First-principles data

crystal  symmetry  theory  remark  formation enthalpy [eV per atom]
La$_3$ScS$_4$  Pm$\bar{3}$m  DFT-PBEsol  -  -2.08
HfZrZnN  C2/m  BEEF-vdW  doubtful: it includes the strain energy of another functional's geometry  -0.94
VMoGe$_4$  C2/m  r²SCAN+SOC  -  -0.09
NaAgAlF$_6$  C2  SevenNet-l3i5 (machine-learned potential)  doubtful  -2.61
SrCaAg4S4  C2/m  DFT-r2SCAN  -  -1.06
ZrTi$_4$HfN$_6$  P3m1  r²SCAN+SOC  doubtful: it includes the strain energy of another functional's geometry  -1.90
YNb$_2$Al$_4$  I4/mmm  DFT (LDA)  -  -0.44
RuRhP  F$\bar{4}$3m  r²SCAN+SOC  -  -0.60
BaZnInSn  R3m  rev-vdW-DF2  -  -0.35
ordered Si$_{0.5}$Ge$_{2.5}$P$_4$  Cc  rev-vdW-DF2  doubtful: it includes the strain energy of another functional's geometry  0.15
NaLiSrBr4  Cm  DFT-r2SCAN  -  -2.11
Li$_2$ZnGeSe$_4$  I$\bar{4}$2m  PET-OMat-S (machine-learned potential)  -  -0.77
Al$_2$B$_4$As$_3$Sb$_3$  P3m1  DFT-r2SCAN  -  0.03
HfSnSe$_2$Te$_2$  P$\bar{3}$m1  HSE06+D3(BJ)  -  -0.71
ScNb$_2$Pt$_6$Ni$_3$  C2/m  DFT-PBEsol  -  -0.66
ScSbSe$_3$  P2$_1$/m  rVV10  -  -0.95